[an independent-particle absorption spectrum with spin-orbit coupling (PBE, with HSE06's shift)] PbLiBr₃ (Pnma, No. 62), gap: HSE06, wavelength: 589, thickness: 500: SOC-corrected Abbe value = 12.6
[an independent-particle absorption spectrum with spin-orbit coupling (PBE, with HSE06's shift)] LuNaO₂ (I4₁/amd, No. 141), gap: HSE06, wavelength: 589, thickness: 500: SOC-corrected Abbe value = 44.9